First-principles data

* rhombohedral Fe9Nb2Hf (R-3m): DFT-r2SCAN ⟨V_Bader⟩(Hf) 14.3 Å³, ⟨V_Bader⟩(Nb) 15.1 Å³, ⟨V_Bader⟩(Fe) 13.1 Å³
* monoclinic BiAu6AgBa2 (C2/m): DFT-r2SCAN absorptive part of the interband relative permittivity at 3 eV 7.4, absorptive part of the interband relative permittivity at 5 eV 4.7